Simulation summary

WC predicts that CuCr5Se8 (F-43m, No. 216) (+2.4% biaxial strain in the (001) plane, other dimensions held) has a computed band gap Eg of 0.00 eV.
MACE-MPA-0 (machine-learned potential) gives SrPbTeO6 (P312, No. 149) a C44 of 31.22 GPa, a polycrystalline Poisson's ratio ν (Hill average) of 0.294, a speed of sound (longitudinal, polycrystalline) of 4.656 km s⁻¹, a transverse sound velocity vt of the polycrystalline aggregate of 2.515 km s⁻¹ and a θD from the mean sound velocity of 331.5 K.
As measured, In2O3 (Ia-3) at ambient pressure has an electron mass of 0.3 m_e (density-of-states). SCAN+rVV10 gives In2O3 (C2/m, No. 12) (at 5 GPa) a me* of 0.16 mₑ.
MACE-MPA-0 (machine-learned potential) gives Cu2AgIn4 (R-3m, No. 166) a formation energy from the elements of 0.02 eV/atom.
SevenNet-0 (machine-learned potential) gives Ni2Ag2In5Bi (P3m1, No. 156) a C11 of 73.29 GPa, a C12 of 65.13 GPa, a C13 of 47.53 GPa, a C33 of 67.03 GPa and a C44 of 5.38 GPa.
DFT-HSE06 gives WAu3 (Pmmn, No. 59) a DOS near EF (about ±0.4 eV) of 0.756 states/eV per atom.
DFT-r2SCAN predicts that FePt12In3 (P4/mmm, No. 123) has a cell volume per atom of 15.8 Å³ per atom.
rVV10 predicts that C18H4Cl4As4S4 (P-1, No. 2) (-3% uniaxial strain along [001]) has a total energy per atom referenced to zero strain of 1.181 meV per atom and a uniaxial stress (tension positive) of -0.727 GPa.